First-principles data

- [La(C6H5O7)(OH)(H2O)5]- (solvent: water), square antiprismatic, singlet, ligand bound by 2 carboxyl O, protonated at alcohol O; ligand, in any protonation state: citrate: B3LYP-D4/C-PCM with 12 explicit outer waters La–O(ligand carboxyl) bond distance (mean) 2.548 Å, La–O(H) bond length (avg.) 2.537 Å, mean lanthanum–oxygen distance for inner-sphere water ligands 2.667 Å, number of H-bonds donated to outer-shell waters 7, hydrogen-bond number N_HB (donor: outer waters, acceptor: solute) 10